{"formula": "monoclinic ZrO2", "sg": "P21/c", "case": "F on O's site next to Sc on Zr's site, charge +1, spin 1/2, on the O site with 3 Zr at a mean 2.09 Å, about C1 symmetry, nucleus: Sc with 6 O at 2.08 to 2.22 Å and 1 F at 2.19 Å, part of the defect, 2.16 Å from the atom with the most spin", "xc": "DFT-HSE06", "remark": "transition-metal guests' couplings missed their lab check", "smallest-magnitude principal value of the ⁴⁵Sc hyperfine tensor [MHz]": -11.5, "middle-magnitude principal ⁴⁵Sc HFCC [MHz]": -11.9, "eigenvalue of the hyperfine matrix A(⁴⁵Sc) with the largest absolute value [MHz]": -12.6, "core contribution to the ⁴⁵Sc Fermi contact term [MHz]": 1.02}